Relaxed structures from a DFT study of these cases:
- an O vacancy with 2 N in place of 2 O beside it near the interface of amorphous Al2O3 on amorphous SiO2
- an O vacancy near the interface of amorphous Al2O3 on amorphous SiO2

They can include metastable forms and reference structures, such as a clean host or a free molecule. Learned potentials proposed many of the starting structures, and made any amorphous part.

A periodic cell (Al52N2O145Si35, charge +1, net moment 1 μB), relaxed in r2SCAN:
234
Lattice="11 0 0 0 11 0 0 0 24.3453" pbc="T T T"
Al 2.389 8.364 0.045
Al 5.324 1.022 0.125
Al 2.489 2.939 0.156
O 2.876 6.337 0.205
Si 7.117 7.428 0.231
O 4.193 8.693 0.349
O 1.055 1.957 0.371
Si 8.91 5.174 0.414
O 4.059 2.194 0.535
Al 6.011 4.825 0.574
O 2.374 10.269 0.577
Al 0.89 0.21 0.727
Al 10.527 2.839 0.801
O 9.407 1.588 1.052
O 7.664 4.362 1.158
O 6.064 6.553 1.169
Al 9.845 7.761 1.221
O 8.087 8.316 1.233
Al 3.827 10.01 1.584
O 5.115 0.202 1.728
O 9.529 6.039 1.683
O 1.851 7.964 1.701
O 2.612 3.762 1.79
Al 2.38 6.28 1.947
O 5.436 4.135 2.078
Al 4.15 2.998 2.195
Al 8.489 1.285 2.44
O 10.928 3.589 2.358
O 0.633 10.866 2.481
O 10.499 8.564 2.576
O 7.484 10.865 2.713
Al 7.396 9.128 2.783
Al 5.436 6.781 2.902
Al 1.254 9.185 2.852
Al 7.117 4.118 2.989
Al 10.328 5.156 3.027
O 5.803 8.47 2.951
O 7.087 2.285 3.088
O 1.19 5.567 3.058
Al 5.915 0.883 3.23
Al 1.488 3.701 3.249
O 3.696 6.427 3.184
O 3.052 9.871 3.153
O 4.401 2.016 3.628
O 9.642 1.462 3.782
O 8.778 4.256 3.763
Al 0.302 0.871 3.877
O 1.614 2.017 3.947
O 6.393 5.625 3.93
O 8.377 8.503 4.086
O 10.038 6.349 4.279
Al 10.153 8.075 4.306
O 2.783 4.067 4.453
O 0.925 8.565 4.51
O 5.531 10.868 4.648
Al 3.853 10.294 4.65
Al 3.012 5.765 4.775
Al 3.154 2.34 5
Al 9.337 2.716 5.018
O 10.859 3.622 5.252
Al 9.098 5.354 5.405
O 0.199 10.906 5.428
O 3.479 8.8 5.546
O 2.981 0.53 5.585
O 4.38 5.728 5.841
Al 6.185 5.98 5.766
Al 7.805 8.301 5.761
O 7.933 6.501 6.02
Al 1.819 8.331 5.961
O 8.411 3.815 6.114
O 6.038 7.796 6.095
O 7.879 10.112 6.111
Al 6.412 0.114 6.238
O 1.987 6.6 6.157
O 9.783 8.464 6.234
O 9.415 1.437 6.337
Al 9.585 10.565 6.336
Al 1.571 0.141 6.544
O 6.501 1.761 6.604
O 3.498 2.956 6.717
O 10.301 5.71 6.738
Al 4.64 8.527 6.807
Al 10.993 4.151 6.898
O 6.086 4.631 7.038
Al 7.141 3.233 7.13
O 5.389 10.069 7.158
Al 4.333 4.529 7.281
O 1.65 9.53 7.353
O 1.189 1.531 7.551
O 1.528 4.277 7.683
Al 9.912 7.16 7.686
Al 10.392 1.59 7.793
Al 1.885 5.982 7.893
O 9.984 10.892 8.127
Al 2.443 2.796 8.245
O 10.125 3.265 8.255
O 3.569 5.823 8.387
O 0.55 7.055 8.506
O 3.984 8.644 8.467
O 8.798 5.936 8.764
O 9.009 8.423 8.797
O 7.451 3.398 8.929
Al 5.66 9.602 8.869
O 7.214 10.57 8.924
O 4.256 3.559 9.03
Al 2.451 9.35 8.998
Al 9.013 4.245 9.273
Al 8.868 10.144 9.272
Al 7.898 7.255 9.492
O 6.295 8.009 9.647
Al 5.892 3.606 9.813
O 5.071 10.955 9.807
O 1.758 2.56 9.926
O 2.6 10.82 9.927
Al 3.74 5.253 10.16
O 1.713 5.406 10.188
Al 0.72 6.901 10.296
O 1.963 8.197 10.324
Al 6.677 0.432 10.53
O 5.636 5.219 10.452
N 0.15 10.823 10.801
Al 1.627 1.036 10.899
O 9.778 4.163 10.86
O 6.184 2.279 11.019
N 8.481 10.969 10.952
O 4.039 6.82 11.138
Al 1.446 3.859 11.245
O 7.822 6.745 11.162
Al 5.897 6.927 11.219
O 10.343 7.379 11.215
Al 4.043 10.71 11.189
O 3.271 4.035 11.629
Si 2.954 7.918 11.652
Si 9.844 0.018 11.814
O 3.661 9.254 12.036
O 5.764 10.88 12.019
O 3.087 0.895 12.117
O 0.828 2.23 12.2
Si 9.087 7.092 12.173
O 7.632 3.971 12.267
Si 9.213 4.299 12.39
Si 6.51 2.89 12.565
O 0.881 4.816 12.63
O 1.929 7.247 12.688
O 6.071 7.734 12.79
O 9.312 5.765 13.048
O 8.624 8.317 13.124
O 5.295 3.729 13.208
Si 3.694 3.945 13.22
O 10.041 0.602 13.272
O 9.736 3.215 13.439
O 6.939 1.632 13.487
Si 10.817 2.055 13.492
Si 6.1 0.224 13.56
Si 1.635 5.882 13.554
Si 3.241 1.065 13.754
Si 7.109 8.4 13.82
O 3.079 2.656 13.993
O 3.109 5.261 13.964
O 6.904 9.993 14.17
O 4.678 0.532 14.261
O 2.112 0.2 14.501
O 0.72 6.335 14.777
O 0.332 1.947 15.005
O 7.114 7.689 15.266
Si 1.11 0.693 15.69
Si 0.019 6.518 16.211
O 0.175 10.488 16.168
O 9.816 5.454 16.44
O 10.428 8.022 16.377
O 1.962 1.257 16.91
Si 6.895 7.818 16.867
O 5.423 7.254 17.228
Si 10.702 9.364 17.242
O 1.161 6.27 17.311
O 7.089 9.4 17.31
O 8.192 1.156 17.622
O 7.829 6.715 17.593
O 1.747 3.72 17.694
Si 8.873 5.501 17.771
O 3.238 8.314 17.904
O 8.24 3.988 17.962
O 9.439 9.909 18.066
Si 7.973 10.559 18.096
Si 1.928 2.21 18.201
Si 1.891 5.219 18.278
O 3.447 5.675 18.283
Si 4.244 7.098 18.291
O 0.763 9.03 18.392
Si 8.042 2.495 18.607
O 3.336 2.026 18.976
O 9.793 6.035 18.998
Si 2.243 8.996 18.972
O 0.778 1.69 19.244
O 6.547 2.262 19.229
O 2.687 10.499 19.259
O 7.3 10.745 19.571
O 1.15 5.201 19.729
O 4.737 7.267 19.844
O 9.074 2.398 19.879
Si 3.36 0.756 19.989
Si 6.36 0.94 20.173
O 4.864 0.378 20.287
Si 10.703 5.701 20.296
O 2.338 8.097 20.321
Si 0.805 1.346 20.848
Si 3.67 7.522 21.048
O 9.755 4.667 21.089
O 10.931 0.073 21.298
O 2.381 1.136 21.252
Si 9.609 3.098 21.256
O 0.008 6.81 21.393
O 0.103 2.573 21.625
O 6.659 1.361 21.675
O 3.379 6.203 21.922
O 4.289 8.643 22.035
O 9.895 8.93 22.159
O 8.61 2.802 22.488
Si 0.01 7.84 22.62
Si 10.077 10.475 22.558
O 8.64 0.175 22.768
Si 7.727 1.499 22.86
O 1.514 8.342 22.927
O 2.482 4.078 23.248
Si 3.43 5.368 23.298
Si 5.04 9.162 23.334
O 5.094 10.735 23.372
O 6.46 8.383 23.494
O 4.959 4.906 23.602
O 7.992 6.233 23.881
O 10.819 10.491 23.977
O 10.496 7.306 24.065
O 6.862 1.74 24.208
O 10.03 4.224 24.2

A periodic cell (Al52N2O145Si35, charge +1, net moment 1 μB), relaxed in r2SCAN:
234
Lattice="11 0 0 0 11 0 0 0 24.3453" pbc="T T T"
Al 2.419 8.386 0.027
Al 5.385 0.997 0.136
Al 2.543 2.919 0.13
O 2.901 6.347 0.186
Si 7.149 7.414 0.254
O 1.095 1.957 0.366
Si 8.937 5.156 0.406
O 4.225 8.687 0.361
O 4.108 2.16 0.517
Al 6.038 4.813 0.574
O 2.42 10.283 0.575
Al 0.926 0.213 0.718
Al 10.564 2.812 0.831
O 7.691 4.346 1.138
O 9.485 1.543 1.165
O 6.092 6.538 1.184
Al 9.873 7.767 1.217
O 8.106 8.297 1.275
O 9.582 6.041 1.647
Al 3.863 10.007 1.591
O 5.166 0.185 1.748
O 1.866 7.985 1.678
O 2.682 3.728 1.76
Al 2.409 6.308 1.923
O 5.48 4.106 2.075
Al 4.208 2.953 2.179
O 10.964 3.539 2.398
Al 8.54 1.258 2.538
O 0.665 10.86 2.469
O 10.508 8.549 2.598
Al 7.425 9.093 2.841
O 7.522 10.834 2.775
Al 5.456 6.763 2.914
Al 1.28 9.185 2.853
Al 7.167 4.098 2.985
Al 10.354 5.144 2.987
O 1.22 5.543 2.976
O 5.824 8.45 2.988
O 7.129 2.263 3.11
Al 1.564 3.694 3.188
O 3.71 6.435 3.179
O 3.103 9.857 3.169
Al 5.967 0.858 3.256
O 4.471 1.993 3.636
O 8.796 4.355 3.682
Al 0.377 0.89 3.86
O 9.638 1.312 3.947
O 1.713 2.003 3.884
O 6.396 5.603 3.938
O 8.385 8.5 4.179
O 10.153 6.271 4.322
Al 10.213 7.999 4.311
O 2.812 4.072 4.433
O 1.008 8.519 4.481
Al 3.916 10.245 4.668
O 5.618 10.809 4.699
Al 3.037 5.766 4.773
Al 3.208 2.342 4.983
Al 9.156 5.142 5.33
Al 9.427 2.346 5.374
O 10.878 3.309 5.391
O 0.369 10.893 5.383
O 3.091 0.528 5.59
O 3.572 8.773 5.61
O 4.41 5.746 5.839
Al 6.234 5.92 5.756
Al 7.922 8.162 5.874
O 8.365 3.595 6.044
O 8.042 6.351 6.025
Al 1.871 8.315 5.955
O 1.981 6.576 6.135
O 9.9 8.398 6.132
O 6.138 7.706 6.194
Al 6.458 0.012 6.282
Al 9.875 10.389 6.32
O 8 9.996 6.494
Al 1.683 0.165 6.554
O 9.566 1.17 6.674
O 6.574 1.621 6.729
O 3.536 2.961 6.689
O 10.299 5.42 6.731
Al 4.711 8.446 6.898
Al 10.99 3.863 7.027
O 6.094 4.582 7.024
Al 7.115 3.161 7.174
Al 4.322 4.555 7.269
O 1.681 9.524 7.319
O 5.561 9.945 7.291
Al 9.767 6.816 7.625
O 1.292 1.439 7.68
O 1.542 4.211 7.696
Al 1.8 5.932 7.854
O 10.095 10.381 8.119
Al 10.53 1.231 8.343
Al 2.52 2.794 8.27
O 3.513 5.868 8.346
O 8.553 8.055 8.299
O 10.104 3.053 8.366
O 0.402 6.965 8.447
Al 8.484 9.8 8.359
O 3.932 8.709 8.519
O 8.727 5.692 8.8
O 7.349 3.31 8.982
O 4.226 3.608 8.98
Al 2.369 9.38 8.999
Al 5.565 9.56 9.037
Al 8.988 4.018 9.354
Al 7.663 6.983 9.386
O 7.246 10.373 9.379
O 6.144 7.913 9.632
O 4.956 0.08 9.734
Al 5.802 3.662 9.835
O 1.887 2.712 9.958
O 2.426 10.838 9.966
Al 3.664 5.332 10.138
N 10.814 0.837 10.173
O 1.68 5.462 10.155
Al 0.611 6.901 10.228
O 1.843 8.211 10.288
O 5.578 5.3 10.395
Al 6.477 0.626 10.555
Al 1.537 1.205 10.824
O 9.762 4.131 10.918
N 8.148 1.152 11.027
O 5.821 2.435 11.122
O 7.717 6.752 11.118
O 3.944 6.859 11.137
O 10.218 7.418 11.094
Al 3.915 10.801 11.143
Al 5.799 6.967 11.244
Si 9.708 0.785 11.335
Al 1.452 3.957 11.271
Si 2.858 7.969 11.618
O 3.262 4.172 11.676
O 3.619 9.297 11.916
O 5.656 10.926 11.985
O 2.993 0.968 12.096
Si 8.991 7.141 12.096
O 0.878 2.393 12.243
O 7.565 3.989 12.249
Si 9.144 4.338 12.411
Si 6.372 3 12.606
O 0.828 4.972 12.586
O 1.88 7.381 12.735
O 5.979 7.767 12.803
O 10.078 0.73 12.89
O 9.232 5.832 13.001
O 8.524 8.363 13.041
O 5.258 3.918 13.333
Si 3.647 4.064 13.276
Si 10.784 2.124 13.447
Si 6 0.271 13.532
O 6.798 1.704 13.484
O 9.707 3.298 13.486
Si 1.559 5.999 13.562
Si 3.162 1.138 13.728
Si 7.049 8.45 13.792
O 3.054 2.729 13.997
O 3.004 5.349 14.025
O 6.82 10.044 14.127
O 4.579 0.555 14.237
O 2.041 0.257 14.468
O 0.606 6.434 14.761
O 0.163 1.868 14.978
O 7.102 7.753 15.246
Si 1.037 0.689 15.671
Si 10.953 6.558 16.218
O 0.176 10.45 16.188
O 10.329 8.038 16.447
O 9.776 5.466 16.453
Si 6.88 7.869 16.846
O 1.877 1.312 16.871
O 5.394 7.332 17.196
O 1.137 6.313 17.273
O 7.097 9.445 17.298
Si 10.669 9.375 17.292
O 8.159 1.202 17.631
O 7.784 6.748 17.582
O 1.755 3.774 17.654
Si 8.83 5.54 17.778
O 3.225 8.387 17.92
O 8.193 4.032 17.984
O 9.434 9.98 18.114
Si 7.957 10.604 18.105
Si 1.905 2.262 18.162
Si 1.875 5.273 18.243
O 3.426 5.742 18.256
Si 4.23 7.16 18.273
O 0.731 9.015 18.436
Si 8.01 2.535 18.62
O 3.326 2.041 18.905
O 9.755 6.087 18.999
Si 2.218 9.03 19.002
O 0.765 1.788 19.236
O 6.523 2.299 19.257
O 2.615 10.548 19.292
O 7.269 10.775 19.574
O 1.127 5.243 19.691
O 4.747 7.297 19.824
O 9.054 2.437 19.882
Si 3.337 0.811 19.965
Si 6.334 0.965 20.181
O 4.833 0.412 20.275
Si 10.69 5.746 20.278
O 2.358 8.123 20.34
Si 0.806 1.421 20.833
Si 3.694 7.53 21.043
O 9.75 4.712 21.083
O 2.388 1.253 21.23
O 10.986 0.105 21.262
Si 9.584 3.147 21.255
O 0.019 6.843 21.381
O 0.065 2.602 21.643
O 6.637 1.356 21.692
O 3.407 6.199 21.904
O 4.327 8.627 22.05
O 9.928 8.979 22.124
O 8.557 2.876 22.473
Si 10.127 10.521 22.521
Si 0.031 7.882 22.6
O 8.706 0.254 22.726
Si 7.737 1.531 22.843
O 1.54 8.366 22.914
O 2.522 4.074 23.237
Si 3.46 5.371 23.286
Si 5.081 9.144 23.346
O 5.144 10.716 23.383
O 6.501 8.371 23.514
O 4.988 4.914 23.601
O 8.027 6.231 23.885
O 10.865 10.524 23.944
O 10.507 7.364 24.045
O 6.916 1.727 24.222
O 10.059 4.187 24.22

A periodic cell (Al52N2O145Si35, charge +1, net moment 1 μB), relaxed in r2SCAN:
234
Lattice="11 0 0 0 11 0 0 0 24.3453" pbc="T T T"
Al 2.38 8.43 0.032
Al 5.354 1.041 0.115
Al 2.491 2.939 0.135
O 2.882 6.368 0.201
Si 7.115 7.455 0.232
O 1.036 1.982 0.349
O 4.18 8.752 0.339
Si 8.902 5.2 0.41
O 4.073 2.201 0.499
Al 6.003 4.851 0.574
O 2.347 10.324 0.576
Al 0.841 0.245 0.733
Al 10.517 2.854 0.83
O 7.655 4.387 1.139
O 9.458 1.566 1.162
O 6.061 6.58 1.169
Al 9.846 7.798 1.199
O 8.085 8.348 1.23
Al 3.809 10.072 1.574
O 5.132 0.229 1.72
O 9.534 6.082 1.657
O 1.858 8.02 1.687
O 2.625 3.732 1.771
Al 2.382 6.342 1.932
O 5.437 4.149 2.071
Al 4.169 2.99 2.167
O 10.917 3.589 2.391
Al 8.508 1.305 2.541
O 0.606 10.901 2.492
O 10.501 8.578 2.566
Al 7.408 9.139 2.803
Al 1.249 9.228 2.844
O 7.496 10.878 2.754
Al 5.433 6.806 2.902
Al 7.133 4.144 2.989
Al 10.317 5.188 2.996
O 1.194 5.577 2.984
O 5.814 8.487 2.969
O 7.09 2.31 3.093
O 3.051 9.925 3.148
Al 5.928 0.898 3.24
Al 1.511 3.722 3.206
O 3.69 6.464 3.18
O 4.412 2.03 3.619
O 8.758 4.413 3.708
Al 0.314 0.899 3.904
O 9.603 1.406 3.949
O 1.637 2.035 3.919
O 6.358 5.64 3.931
O 8.39 8.473 4.09
O 10.146 6.33 4.321
Al 10.174 8.056 4.293
O 2.778 4.102 4.443
O 0.929 8.6 4.489
Al 3.866 10.307 4.655
O 5.549 10.869 4.651
Al 3.025 5.795 4.769
Al 3.164 2.363 4.973
Al 9.411 2.464 5.351
O 10.863 3.442 5.369
Al 9.131 5.261 5.353
O 3.475 8.781 5.501
O 0.227 10.931 5.457
O 2.996 0.555 5.584
Al 6.22 5.974 5.747
Al 7.859 8.27 5.777
O 4.386 5.798 5.859
Al 1.806 8.351 5.939
O 7.991 6.451 6.01
O 8.396 3.713 6.083
O 1.972 6.618 6.136
O 6.094 7.771 6.131
O 9.827 8.42 6.215
O 7.929 10.078 6.166
Al 6.431 0.058 6.258
Al 9.669 10.487 6.439
Al 1.598 0.177 6.558
O 6.519 1.712 6.597
O 9.503 1.313 6.697
O 3.528 2.986 6.684
O 10.294 5.585 6.75
Al 4.623 8.45 6.756
Al 10.99 4.03 6.984
O 6.097 4.621 7.003
Al 7.118 3.197 7.128
O 5.325 10.022 7.104
Al 4.344 4.562 7.264
O 1.655 9.541 7.332
Al 9.84 7.054 7.626
O 1.27 1.479 7.684
O 1.551 4.268 7.682
Al 1.847 5.983 7.849
Al 2.509 2.821 8.218
Al 10.502 1.419 8.267
O 10.056 10.607 8.251
O 10.166 3.203 8.356
O 3.537 5.83 8.377
O 3.926 8.61 8.427
O 0.489 7.041 8.473
O 8.798 8.3 8.627
O 8.755 5.847 8.764
Al 5.546 9.56 8.822
O 7.068 10.605 8.823
O 7.438 3.366 8.926
O 4.301 3.579 8.988
Al 2.407 9.334 8.977
Al 8.662 9.991 9.134
Al 9.016 4.179 9.281
Al 7.776 7.138 9.43
O 6.221 7.997 9.635
Al 5.896 3.615 9.811
O 4.943 10.877 9.805
O 1.929 2.7 9.925
O 2.412 10.768 10.004
Al 3.743 5.29 10.139
N 10.823 0.987 10.238
O 1.69 5.453 10.2
Al 0.66 6.912 10.255
O 1.912 8.2 10.32
O 5.635 5.244 10.437
Al 6.588 0.354 10.488
Al 1.678 1.195 10.816
O 9.765 4.149 10.875
N 8.375 10.687 10.866
O 6.172 2.255 11.001
O 4.008 6.849 11.124
O 7.774 6.767 11.141
Al 1.494 3.944 11.241
Al 5.861 6.957 11.231
O 10.289 7.437 11.161
Al 3.969 10.678 11.227
Si 9.686 0.436 11.384
O 3.309 4.114 11.637
Si 2.898 7.914 11.655
O 5.706 10.863 12.006
O 3.093 0.956 12.086
Si 9.044 7.136 12.138
O 3.578 9.251 12.087
O 0.888 2.303 12.156
O 7.62 3.956 12.265
Si 9.193 4.33 12.388
Si 6.504 2.864 12.549
O 0.905 4.82 12.66
O 1.893 7.253 12.707
O 6.02 7.731 12.808
O 10.035 0.719 12.897
O 9.303 5.804 13.004
O 8.572 8.304 13.137
O 5.296 3.687 13.225
Si 3.706 3.98 13.23
O 6.968 1.593 13.436
Si 10.818 2.094 13.399
O 9.758 3.27 13.442
Si 6.082 0.215 13.54
Si 1.643 5.893 13.585
Si 3.235 1.11 13.73
Si 7.074 8.39 13.831
O 3.039 2.696 13.978
O 3.134 5.295 13.985
O 4.677 0.6 14.24
O 6.844 9.98 14.181
O 2.123 0.199 14.446
O 0.729 6.326 14.81
O 0.244 1.829 14.909
O 7.082 7.682 15.277
Si 1.097 0.649 15.63
O 0.2 10.433 16.134
Si 0.017 6.505 16.237
O 10.411 8.001 16.398
O 9.814 5.439 16.45
O 1.932 1.283 16.825
Si 6.882 7.814 16.879
O 5.419 7.229 17.243
Si 10.697 9.352 17.241
O 1.153 6.266 17.343
O 7.076 9.397 17.319
O 8.181 1.163 17.607
O 7.834 6.725 17.599
O 1.711 3.711 17.683
Si 8.867 5.503 17.778
O 3.207 8.255 17.876
O 8.223 3.995 17.951
O 9.435 9.929 18.041
Si 7.964 10.567 18.088
Si 1.905 2.19 18.151
Si 1.879 5.198 18.295
O 3.441 5.636 18.299
Si 4.23 7.065 18.294
O 0.753 9.041 18.4
Si 8.036 2.502 18.592
O 3.319 2.011 18.916
Si 2.246 8.981 18.945
O 9.789 6.028 19.007
O 0.764 1.624 19.178
O 6.54 2.275 19.209
O 2.745 10.479 19.169
O 7.301 10.762 19.567
O 1.138 5.171 19.743
O 4.723 7.268 19.841
Si 3.362 0.743 19.933
O 9.074 2.412 19.859
Si 6.361 0.961 20.163
O 4.865 0.406 20.28
Si 10.697 5.692 20.308
O 2.337 8.121 20.316
Si 0.797 1.339 20.796
O 9.727 4.677 21.106
Si 3.665 7.542 21.05
O 2.367 1.09 21.188
Si 9.636 3.098 21.234
O 10.875 0.122 21.296
O 0.029 6.802 21.397
O 0.163 2.625 21.528
O 6.676 1.406 21.654
O 3.369 6.226 21.922
O 4.295 8.668 22.024
O 9.915 8.934 22.119
O 8.702 2.732 22.495
Si 0.029 7.856 22.603
Si 10.053 10.473 22.55
O 8.591 0.117 22.776
Si 7.74 1.482 22.849
O 1.529 8.378 22.903
O 2.483 4.1 23.246
Si 3.428 5.392 23.3
Si 5.042 9.192 23.324
O 5.116 10.766 23.348
O 6.453 8.402 23.493
O 4.96 4.935 23.595
O 7.999 6.27 23.874
O 10.799 10.498 23.968
O 10.517 7.345 24.052
O 6.892 1.756 24.196
O 10.016 4.229 24.218

A periodic cell (Al52N2O145Si35, charge +1, net moment 1 μB), relaxed in r2SCAN:
234
Lattice="11 0 0 0 11 0 0 0 24.3453" pbc="T T T"
Al 5.392 1.039 0.011
Al 2.462 2.837 0.044
O 3.803 8.99 0.206
O 0.898 2.034 0.264
O 3.003 6.13 0.294
Si 6.997 7.446 0.251
O 4.104 2.176 0.376
Si 8.768 5.197 0.367
Al 5.871 4.816 0.57
Al 10.462 2.885 0.848
O 2.209 10.776 0.798
Al 0.497 0.479 1.104
O 7.548 4.385 1.123
Al 9.812 7.783 1.144
O 5.954 6.541 1.166
O 8.034 8.294 1.225
O 9.715 1.388 1.39
O 1.705 8.232 1.538
O 9.472 6.055 1.592
Al 3.7 10.21 1.565
O 5.127 0.26 1.662
O 2.589 3.483 1.728
Al 2.326 6.565 1.807
Al 4.149 2.827 2.099
O 5.36 4.055 2.064
O 10.865 3.565 2.433
Al 8.528 1.16 2.649
O 10.415 8.55 2.564
O 7.465 10.764 2.749
O 1.185 5.58 2.755
O 0.469 10.992 2.825
Al 7.069 4.081 2.931
Al 10.317 5.199 2.89
Al 5.364 6.812 2.875
Al 7.426 9.017 2.865
Al 1.155 9.333 2.889
O 7.082 2.228 2.974
O 5.795 8.468 2.967
Al 1.546 3.725 3.103
O 3.608 6.574 3.133
Al 5.928 0.829 3.193
O 3.033 9.938 3.163
O 4.382 1.953 3.635
O 8.68 4.364 3.688
O 1.613 2.08 3.944
O 6.301 5.611 3.861
O 9.334 1.151 4.191
O 8.353 8.268 4.151
Al 0.158 1.117 4.302
O 10.185 6.212 4.293
Al 10.172 7.964 4.287
O 2.751 4.116 4.431
O 0.936 8.565 4.456
Al 3.834 10.352 4.648
Al 3.039 5.812 4.669
O 5.55 10.851 4.67
Al 3.095 2.358 4.976
Al 9.123 5.114 5.254
O 3.56 8.83 5.549
O 2.957 0.556 5.644
O 10.751 2.542 5.613
O 0.189 10.8 5.622
Al 6.185 5.912 5.651
Al 9.018 1.907 5.758
O 4.364 5.812 5.804
O 1.857 6.552 5.857
Al 7.936 8.1 5.928
Al 1.874 8.3 5.87
O 8.022 6.224 6.051
O 6.141 7.682 6.113
O 8.048 9.914 6.127
Al 6.635 10.952 6.11
O 7.093 1.646 6.249
O 9.911 8.2 6.179
O 8.643 3.612 6.328
Al 1.586 0.048 6.633
O 10.444 5.326 6.622
Al 9.768 10.127 6.641
O 6.01 4.434 6.745
Al 4.785 8.554 6.756
O 3.463 2.953 6.856
Al 10.629 3.58 7.001
O 9.405 0.865 7.135
Al 7.124 3.186 7.134
Al 4.26 4.593 7.216
O 5.677 10.031 7.221
O 1.716 9.387 7.33
Al 1.366 5.727 7.373
Al 9.707 6.706 7.527
O 1.239 3.989 7.6
O 1.19 1.198 7.869
O 3.069 5.77 8.039
O 8.358 7.847 8.079
Al 2.187 2.649 8.197
O 0.333 6.851 8.405
O 4.073 8.681 8.398
O 10.111 9.994 8.449
O 10.066 2.893 8.547
Al 10.43 1 8.597
O 7.281 3.397 8.899
O 8.953 5.574 8.948
Al 2.503 9.264 8.946
Al 5.694 9.507 8.945
O 4.599 4.236 9.141
Al 8.777 9.198 9.228
Al 8.939 3.862 9.423
Al 7.681 6.772 9.43
O 7.349 10.143 9.485
O 6.177 7.852 9.582
O 5.063 0.043 9.671
Al 3.385 5.378 9.734
O 2.093 2.615 9.992
O 2.467 10.691 9.98
Al 6.064 3.994 10.066
Al 0.75 6.782 10.129
O 1.677 5.262 10.172
O 2.102 7.97 10.16
N 10.786 0.915 10.409
Al 6.617 0.431 10.485
O 6.687 5.618 10.488
O 8.621 7.93 10.542
N 8.115 1.373 10.555
Al 1.569 1.099 10.86
O 4.08 6.541 10.942
Al 5.782 7.069 11.121
Al 4 10.722 11.079
O 9.406 3.503 11.17
Si 9.585 1.625 11.289
O 6.037 2.892 11.413
Al 1.671 3.887 11.409
O 10.918 7.568 11.419
Si 3.085 7.774 11.493
O 4.046 9.025 11.541
O 3.348 4.003 11.941
Si 9.415 7.472 11.923
O 5.691 0.057 11.952
O 2.949 0.71 12.152
O 9.082 5.917 12.182
O 0.966 2.453 12.35
O 0.919 5.112 12.477
Si 9.107 4.391 12.611
O 6.364 7.705 12.587
O 2.369 7.311 12.828
O 9.682 1.455 12.895
Si 6.362 3.114 13.003
O 7.656 4.034 13.135
O 8.844 8.339 13.157
Si 6.001 0.204 13.546
Si 3.622 3.918 13.534
Si 10.828 2.417 13.558
Si 1.635 6.015 13.57
O 6.63 1.682 13.728
O 10.127 3.862 13.725
Si 7.284 8.402 13.708
Si 3.153 0.9 13.792
O 5.22 3.975 13.752
O 6.949 9.986 13.963
O 3.156 2.471 14.146
O 4.534 0.17 14.223
O 2.826 5.127 14.281
O 1.966 0.116 14.539
O 0.571 6.615 14.621
O 0.207 1.916 15.018
O 7.106 7.641 15.113
Si 0.99 0.678 15.71
Si 10.984 6.589 16.129
O 10.995 10.538 16.212
O 9.766 5.523 16.294
O 10.434 8.055 16.544
Si 6.877 7.816 16.713
O 1.868 1.229 16.925
O 7.184 9.407 17.003
O 1.179 6.173 17.106
O 5.385 7.369 17.149
Si 10.67 9.432 17.355
O 7.759 6.697 17.474
O 8.185 1.156 17.552
Si 8.827 5.501 17.63
O 1.724 3.681 17.786
O 8.196 3.984 17.805
O 3.203 8.378 17.903
Si 7.915 10.543 17.941
O 3.444 5.71 18.149
Si 1.936 2.155 18.235
Si 1.895 5.237 18.193
Si 4.22 7.147 18.232
O 9.376 9.909 18.185
Si 8.114 2.51 18.524
O 0.823 9.298 18.458
O 3.39 1.981 18.92
O 9.745 6.008 18.868
Si 2.295 9.077 19.042
O 6.964 10.618 19.242
O 0.865 1.576 19.334
O 6.746 2.26 19.382
O 2.931 10.474 19.505
O 1.154 5.393 19.637
O 9.293 2.522 19.654
O 4.694 7.235 19.796
Si 3.465 0.868 20.101
Si 6.482 0.853 20.169
Si 10.679 5.816 20.177
O 2.303 8.056 20.298
O 4.955 0.74 20.597
Si 0.909 1.388 20.962
O 9.858 4.746 21.05
Si 3.644 7.495 21.029
Si 9.637 3.178 21.108
O 10.827 7.036 21.2
O 2.496 1.347 21.332
O 7.279 0.692 21.543
O 0.276 0.047 21.6
O 0.051 2.575 21.619
O 3.352 6.212 21.943
O 4.272 8.683 21.926
O 8.442 2.908 22.163
O 9.799 9.1 22.29
Si 10.904 7.903 22.544
Si 7.913 1.502 22.766
O 1.403 8.45 22.839
Si 10.306 10.532 22.794
O 9.191 0.609 23.185
O 2.481 4.023 23.171
Si 3.433 5.316 23.298
Si 4.855 9.229 23.295
O 5.079 10.793 23.251
O 4.988 4.839 23.486
O 6.237 8.422 23.62
O 7.88 6.281 23.848
O 6.927 1.747 24.013
O 10.425 7.275 23.964
O 9.811 4.132 24.191
Al 1.861 9.173 24.328
O 0.032 10.222 24.258
